DFT results

compound; symmetry; method; remark; result
Au₄Ge; P4/nbm; DFT (PBEsol); -; DOS near E_F (about ±0.2 eV) 0.233 states/eV per atom
Mo3Fe; Pm-3n; r2SCAN+rVV10; doubtful; spin polarisation near the Fermi level 5.51 %